Computed values

| Crystal | Space group | Theory | Result |
|---|---|---|---|
| Ba3Sr3Au4 | Amm2 | r²SCAN | shear modulus 11.6 GPa; Young's modulus 30.7 GPa; Poisson ratio 0.32; density 6.94 g/cm³; hydrostatic bulk modulus 28.7 GPa; universal anisotropy index 0.33 |
| cubic perovskite RbYbF3 | - | r²SCAN | formation energy -3.56 eV per atom |
| sodium cobalt phosphate | #14 | r²SCAN+U | formation energy -2.23 eV per atom |
| Bi1 Li1 S8 Y4 | #160 | r²SCAN+rVV10 | mean electron effective mass 0.70 electron masses |
| NdNiP | P63/mmc | r²SCAN | interband ε2 (0.5 eV) 20; interband ε2 (0.75 eV) 22; interband ε2 (1 eV) 20; interband ε2 (1.25 eV) 21; interband ε2 (1.5 eV) 15; interband ε2 (2 eV) 10 |
| MnPt6Cu | Fm-3m | r²SCAN | sizes of spin moments (with spin-orbit coupling, Mn) 4.05 μB |
| Al1 F1 O6 P2 | #15 | r²SCAN | distance to the next valence band 0.11 eV |
| Ba2 Ga1 Nb1 O6 | #166 | r²SCAN | electron mass (in the ab plane) 1.6 m_e; electron mass (along c) 7.4 m_e |